* B1 Ni1 V1 (Cmcm, #63), (010) surface plane: RPBE adsorption energy of C by RPBE 1.34 eV, adsorption energy of O by RPBE -0.60 eV, adsorption energy of C less that of O by RPBE 1.95 eV
* Si: the Si(001) surface with 1 N and 1 H added, and 3 Si removed, structure cd6e7d: PBEsol energy from the start -1.31 eV